compound; symmetry; theory; result
orthorhombic CsNa2TeCl; Cmcm; r2SCAN+rVV10; "Cs 5p electron count per atom (filled states) 6.0; DOS-weighted average of E − E_VBM over occupied Cs 5p states -8.01 eV; Te 5s electron count per atom (filled states) 1.8; DOS-weighted average of E − E_VBM over occupied Te 5s states -9.12 eV; Te 5p electron count per atom (filled states) 5.3; DOS-weighted average of E − E_VBM over occupied Te 5p states -0.57 eV"
orthorhombic TmYAg2Se4; Cmm2; DFT (r2SCAN); "Ag 4d electron count per atom (filled states) 9.8; DOS-weighted average of E − E_VBM over occupied Ag 4d states -3.80 eV; Tm 5d electron count per atom (filled states) 1.8; Y 4d electron count per atom (filled states) 1.8; Se 4p electron count per atom (filled states) 4.8; DOS-weighted average of E − E_VBM over occupied Se 4p states -2.84 eV"
orthorhombic RbTlAu2S2; Amm2; r2SCAN+rVV10; "Rb 4p electron count per atom (filled states) 6.0; DOS-weighted average of E − E_VBM over occupied Rb 4p states -10.76 eV; Tl 6s electron count per atom (filled states) 1.9; DOS-weighted average of E − E_VBM over occupied Tl 6s states -4.79 eV; Tl 6p electron count per atom (filled states) 1.0; Au 5d electron count per atom (filled states) 9.5"
NH4CoPO4·H2O; Pmn21; r2SCAN+U+rVV10; "P 3p electron count per atom (filled states) 1.1; DOS-weighted average of E − E_VBM over occupied P 3p states -5.82 eV; O 2p electron count per atom (filled states) 5.1; DOS-weighted average of E − E_VBM over occupied O 2p states -3.99 eV"
tetragonal RaAg6Se4; I4/mmm; DFT (r2SCAN); "Ag 4d electron count per atom (filled states) 9.9; normalized first moment of the occupied Ag 4d projected density of states about E_F -3.97 eV; Se 4p electron count per atom (filled states) 5.0; normalized first moment of the occupied Se 4p projected density of states about E_F -3.09 eV"
triclinic CuFeCr2O7; P1; r2SCAN+U; "Cu 3d electron count per atom (filled states) 9.2; DOS-weighted average of E − E_VBM over occupied Cu 3d states -3.94 eV; Fe 3d electron count per atom (filled states) 5.6; DOS-weighted average of E − E_VBM over occupied Fe 3d states -6.52 eV; Cr 3d electron count per atom (filled states) 3.9; DOS-weighted average of E − E_VBM over occupied Cr 3d states -4.20 eV"
tetragonal Sc3MgPd4; I4/mmm; DFT (r2SCAN); "Sc 3d electron count per atom (filled states) 1.8; normalized first moment of the occupied Sc 3d projected density of states about E_F -2.51 eV; Pd 4d electron count per atom (filled states) 9.4; normalized first moment of the occupied Pd 4d projected density of states about E_F -3.62 eV"
cubic PtRh5Te8; F-43m; DFT (r2SCAN); "Te 5p electron count per atom (filled states) 4.0; normalized first moment of the occupied Te 5p projected density of states about E_F -3.66 eV"
triplite-type Co2(PO4)F; -; r2SCAN+U; "Co 3d electron count per atom (filled states) 7.2; DOS-weighted average of E − E_VBM over occupied Co 3d states -2.44 eV; P 3p electron count per atom (filled states) 1.0; DOS-weighted average of E − E_VBM over occupied P 3p states -5.96 eV; O 2p electron count per atom (filled states) 5.1; DOS-weighted average of E − E_VBM over occupied O 2p states -3.77 eV"
tetragonal Ca4MgPd5; P4/mmm; DFT (r2SCAN); "Pd 4d electron count per atom (filled states) 9.7; normalized first moment of the occupied Pd 4d projected density of states about E_F -2.75 eV"
K2GaPuBr6; P21/c; r2SCAN+U; "K 3p electron count per atom (filled states) 6.0; DOS-weighted average of E − E_VBM over occupied K 3p states -13.12 eV; Ga 4s electron count per atom (filled states) 1.9; DOS-weighted average of E − E_VBM over occupied Ga 4s states -3.15 eV; Ga 4p electron count per atom (filled states) 0.9; Pu 6d electron count per atom (filled states) 1.9"
orthorhombic Zr2Au3Ga; Fmmm; DFT (r2SCAN); "Ga 4p electron count per atom (filled states) 2.6; normalized first moment of the occupied Ga 4p projected density of states about E_F -3.38 eV"
monoclinic Sc4BiSb2Te; P2/m; r2SCAN+rVV10; "Te 5p electron count per atom (filled states) 4.7; normalized first moment of the occupied Te 5p projected density of states about E_F -4.25 eV"
Zr2Pd3Pt4; C2/m; DFT (r2SCAN); "Zr 4d electron count per atom (filled states) 2.8; normalized first moment of the occupied Zr 4d projected density of states about E_F -3.30 eV; Pd 4d electron count per atom (filled states) 9.3; normalized first moment of the occupied Pd 4d projected density of states about E_F -3.08 eV; Pt 5d electron count per atom (filled states) 9.0; normalized first moment of the occupied Pt 5d projected density of states about E_F -3.39 eV"
zircon-type calcium chromate; -; DFT (r2SCAN); "Cr 3d electron count per atom (filled states) 3.9; DOS-weighted average of E − E_VBM over occupied Cr 3d states -3.64 eV; O 2p electron count per atom (filled states) 4.8; DOS-weighted average of E − E_VBM over occupied O 2p states -2.01 eV"
monoclinic CaP2S6; C2/c; DFT (r2SCAN); "P 3p electron count per atom (filled states) 2.8; S 3p electron count per atom (filled states) 4.6; DOS-weighted average of E − E_VBM over occupied S 3p states -2.41 eV"
orthorhombic SrPdZn2Sn; Imm2; DFT (r2SCAN); "Sn 5p electron count per atom (filled states) 3.7; normalized first moment of the occupied Sn 5p projected density of states about E_F -2.53 eV"
triclinic C14H24Ag2F4O4S4; P-1; r2SCAN+rVV10; "O 2p electron count per atom (filled states) 4.7; DOS-weighted average of E − E_VBM over occupied O 2p states -3.58 eV; S 3p electron count per atom (filled states) 3.9; DOS-weighted average of E − E_VBM over occupied S 3p states -3.27 eV; F 2p electron count per atom (filled states) 5.1; DOS-weighted average of E − E_VBM over occupied F 2p states -6.48 eV"
monoclinic TlGeVTe3; P2_1/m; r2SCAN+rVV10; "V 3d electron count per atom (filled states) 3.8; normalized first moment of the occupied V 3d projected density of states about E_F -1.80 eV; Te 5s electron count per atom (filled states) 1.8; normalized first moment of the occupied Te 5s projected density of states about E_F -11.45 eV; Te 5p electron count per atom (filled states) 4.3; normalized first moment of the occupied Te 5p projected density of states about E_F -2.95 eV"
Tl2PuGeTe4; P2/m; r2SCAN+rVV10; "Ge 4s electron count per atom (filled states) 1.9; normalized first moment of the occupied Ge 4s projected density of states about E_F -6.81 eV; Ge 4p electron count per atom (filled states) 2.0; Te 5s electron count per atom (filled states) 1.7; normalized first moment of the occupied Te 5s projected density of states about E_F -10.71 eV; Te 5p electron count per atom (filled states) 4.2"
triclinic C14H12O8S; P-1; r2SCAN+rVV10; "C 2p electron count per atom (filled states) 2.6; DOS-weighted average of E − E_VBM over occupied C 2p states -5.05 eV; H 1s electron count per atom (filled states) 0.7; DOS-weighted average of E − E_VBM over occupied H 1s states -5.39 eV; O 2p electron count per atom (filled states) 4.5; DOS-weighted average of E − E_VBM over occupied O 2p states -3.92 eV"
MnCoNiSb; F-43m; DFT (r2SCAN); "Sb 5s electron count per atom (filled states) 1.6; normalized first moment of the occupied Sb 5s projected density of states about E_F -11.40 eV; Sb 5p electron count per atom (filled states) 3.9; normalized first moment of the occupied Sb 5p projected density of states about E_F -5.41 eV"
rhombohedral NpSe2I12; R-3m; r2SCAN+rVV10; "Np 6d electron count per atom (filled states) 2.3; Np 5f electron count per atom (filled states) 4.0; DOS-weighted average of E − E_VBM over occupied Np 5f states -0.95 eV; Se 4p electron count per atom (filled states) 3.9; I 5p electron count per atom (filled states) 5.1; DOS-weighted average of E − E_VBM over occupied I 5p states -1.49 eV"
Er11In6Si4; I4/mmm; DFT (r2SCAN); "Si 3p electron count per atom (filled states) 3.2; normalized first moment of the occupied Si 3p projected density of states about E_F -2.05 eV"
Y4AuCSb; Cmcm; DFT (r2SCAN); "Y 4d electron count per atom (filled states) 2.0; Au 5d electron count per atom (filled states) 9.6; normalized first moment of the occupied Au 5d projected density of states about E_F -4.68 eV; C 2p electron count per atom (filled states) 3.4; normalized first moment of the occupied C 2p projected density of states about E_F -2.22 eV; Sb 5s electron count per atom (filled states) 1.5"
YbRuRhGe2; I-4m2; DFT (r2SCAN); "Yb 5d electron count per atom (filled states) 1.7; normalized first moment of the occupied Yb 5d projected density of states about E_F -4.01 eV; Yb 4f electron count per atom (filled states) 13.6; normalized first moment of the occupied Yb 4f projected density of states about E_F -0.54 eV; Ru 4d electron count per atom (filled states) 7.5; normalized first moment of the occupied Ru 4d projected density of states about E_F -2.31 eV"
hexagonal Lu5Si3; P6_3/mcm; DFT (r2SCAN); "Lu 5d electron count per atom (filled states) 2.1; normalized first moment of the occupied Lu 5d projected density of states about E_F -2.31 eV; Lu 4f electron count per atom (filled states) 14; normalized first moment of the occupied Lu 4f projected density of states about E_F -4.89 eV; Si 3p electron count per atom (filled states) 3.1; normalized first moment of the occupied Si 3p projected density of states about E_F -2.41 eV"
tetragonal MgAu2Al; P4/mmm; DFT (r2SCAN); "Au 5d electron count per atom (filled states) 9.7; normalized first moment of the occupied Au 5d projected density of states about E_F -5.64 eV; Al 3p electron count per atom (filled states) 2.6; normalized first moment of the occupied Al 3p projected density of states about E_F -4.87 eV"
Ba13Sr2; P-1; DFT (r2SCAN); "Ba 5p electron count per atom (filled states) 6.0; normalized first moment of the occupied Ba 5p projected density of states about E_F -14.72 eV"
monoclinic Y4AlSiO8N; P2_1/c; DFT (r2SCAN); "Y 4d electron count per atom (filled states) 1.2; DOS-weighted average of E − E_VBM over occupied Y 4d states -2.91 eV; Al 3p electron count per atom (filled states) 0.7; DOS-weighted average of E − E_VBM over occupied Al 3p states -3.32 eV; Si 3p electron count per atom (filled states) 0.9; DOS-weighted average of E − E_VBM over occupied Si 3p states -4.28 eV"
orthorhombic Rh2SnGe; Pmmn; DFT (r2SCAN); "Rh 4d electron count per atom (filled states) 8.4; normalized first moment of the occupied Rh 4d projected density of states about E_F -2.83 eV; Sn 5s electron count per atom (filled states) 1.4; normalized first moment of the occupied Sn 5s projected density of states about E_F -7.69 eV; Sn 5p electron count per atom (filled states) 2.4; normalized first moment of the occupied Sn 5p projected density of states about E_F -3.39 eV"
Ba4Au2In; Cmmm; DFT (r2SCAN); "In 5p electron count per atom (filled states) 3.4; normalized first moment of the occupied In 5p projected density of states about E_F -0.82 eV"